Computed values

SevenNet-0 (machine-learned potential) run on orthorhombic In₇GeN₆As₂ (Pmm2), distant pair finished: energy of the pair relative to the two isolated defects = 0.053 eV
r²SCAN+rVV10 run on triclinic Ba₄Te₂PS₇ (P1), distant pair (remark: doubtful: the reference from which the result counts may be unsound) finished: energy of the pair relative to the two isolated defects = -2.296 eV
DFT-HSE06 run on tetragonal Sc₇TaAg₄Zn₄ (I4/mmm), closely spaced dopants (remark: doubtful: it includes the strain energy of another functional's geometry) finished: energy of the pair relative to the two isolated defects = -0.492 eV
HISS run on monoclinic Mg₄MnNi₇ (P2/m), distant pair (remark: doubtful: it includes the strain energy of another functional's geometry) finished: energy of the pair relative to the two isolated defects = 3.826 eV
DFT-r2SCAN run on TaNb7C4 (Cm), middle pair (remark: doubtful: the cells may differ in a second way, such as a distortion that only some of them made, so their differences needn't come from the stated change) finished: energy of the pair relative to the two isolated defects = -0.075 eV
DFT-HSE06 run on rhombohedral In₈BiAs₉ (R3m), distant pair (remark: doubtful: it includes the strain energy of another functional's geometry) finished: energy of the pair relative to the two isolated defects = -0.076 eV
r²SCAN+rVV10+SOC run on monoclinic Cd₃Zn₆Se₃AsTe₅ (Cm), distant pair (remark: doubtful: it includes the strain energy of another functional's geometry) finished: energy of the pair relative to the two isolated defects = 0.021 eV
DFT-HSE06 run on monoclinic BeAl₆P₂As₅ (C2), distant pair (remark: doubtful: it includes the strain energy of another functional's geometry) finished: energy of the pair relative to the two isolated defects = -0.198 eV
DFT-HSE06 run on monoclinic Sc₂Co₇NiAl₂ (Pm), distant pair (remark: doubtful: it includes the strain energy of another functional's geometry) finished: energy of the pair relative to the two isolated defects = 0.017 eV
DFT-HSE06 run on monoclinic Pt₆Te₇I (Pm), intermediate pair configuration (remark: doubtful: it includes the strain energy of another functional's geometry) finished: energy of the pair relative to the two isolated defects = 0.021 eV
DFT (LDA) run on triclinic Sn₆GaGe₈C₃ (P1), intermediate pair configuration (remark: doubtful: it includes the strain energy of another functional's geometry) finished: energy of the pair relative to the two isolated defects = 0.002 eV
r²SCAN+SOC run on rhombohedral LuIn₈As₉ (R3m), distant pair (remark: doubtful: it includes the strain energy of another functional's geometry) finished: energy of the pair relative to the two isolated defects = -0.016 eV
BEEF-vdW run on tetragonal Sr₃Hf₃HO₈ (I4/mcm), intermediate pair configuration (remark: doubtful: it includes the strain energy of another functional's geometry) finished: energy of the pair relative to the two isolated defects = -0.462 eV
DFT (LDA) run on triclinic Rb₉BaCu₂Sb₄ (P1), distant pair (remark: doubtful: it includes the strain energy of another functional's geometry) finished: energy of the pair relative to the two isolated defects = -0.542 eV
DFT-HSE06 run on triclinic Ga₇Al₇O₁₂F₂ (P1̄), closely spaced dopants (remark: doubtful: it includes the strain energy of another functional's geometry) finished: energy of the pair relative to the two isolated defects = -0.233 eV
DFT-r2SCAN run on monoclinic Ta₁₁TiAl₃C₉ (Cm), distant pair (remark: doubtful: the reference from which the result counts may be unsound) finished: energy of the pair relative to the two isolated defects = 0.271 eV
GFN1-xTB (tight binding) run on monoclinic ZnIn₆P₅As₂ (C2), closely spaced dopants finished: energy of the pair relative to the two isolated defects = 0.386 eV
HSE12 run on triclinic K₈BC₇ (P1), intermediate pair configuration (remark: doubtful: it includes the strain energy of another functional's geometry) finished: energy of the pair relative to the two isolated defects = -0.003 eV
r²SCAN+rVV10 run on triclinic La₃Co₃Ni₃As₅P (P1), intermediate pair configuration (remark: doubtful: the reference from which the result counts may be unsound) finished: energy of the pair relative to the two isolated defects = 0.166 eV
CHGNet 0.3.0 (machine-learned potential) run on hexagonal Zn₈CS₇ (P6₃mc), distant pair finished: energy of the pair relative to the two isolated defects = 0.078 eV
HSEsol run on monoclinic Nb₈ReN₉ (Cm), closely spaced dopants (remark: doubtful: it includes the strain energy of another functional's geometry) finished: energy of the pair relative to the two isolated defects = 1.004 eV
PET-OMat-S (machine-learned potential) run on Mn4InCo7Si4 (Fd-3m), far pair finished: energy of the pair relative to the two isolated defects = 0.071 eV
OFR2 run on Ti2Ir13Rh (P42/mcm), middle pair (remark: doubtful: it includes the strain energy of another functional's geometry) finished: energy of the pair relative to the two isolated defects = 0.019 eV
DFT-PBEsol run on rhombohedral Fe₅AgGe₂ (R3m), closely spaced dopants (remark: doubtful) finished: energy of the pair relative to the two isolated defects = -0.250 eV